Calculated properties

We ran a mean-field microkinetic model on rev-vdW-DF2 (worse than guessing on published processes) on thermal atomic layer deposition of iridium on the Ir(211) surface from IrCp(C2H4)2 followed by H2 (doses: 10 Pa for 2 s then 100 Pa for 10 s, with 5 s purges) (remark: this model missed its lab check; every site acts as a step edge in the model; the precursor already loosens a ligand as it lands; the model has no sink for the precursor's carbon, so any that stays limits growth; by-products leave only because the model's crowding weakens their binding; self-limited growth, with solid C favoured; not yet steady) and found that its net Ir loading per cycle at T = 100 °C is 1.3 atoms/nm².
We ran a mean-field microkinetic model on optB88-vdW//rev-vdW-DF2 (worse than guessing on published processes) on IrSi growth on Si-terminated IrSi(011) (unit cell with b < a < c) by thermal ALD with IrH(PF3)4 dosed first and SiH3Cl second (doses: 10 Pa for 2 s then 100 Pa for 10 s, with 5 s purges) (remark: this model missed its lab check; growth from the precursor alone may be false; saturation is unsure, as dense layers rebuild the surface; no growth of IrSi, with solid SiP favoured; that may be false, as this functional puts deposition too far uphill) and found that its net Ir loading per cycle at T = 400 °C is 0.00 atoms/nm² and its net Si loading per cycle at T = 400 °C is 0.0080 atoms/nm².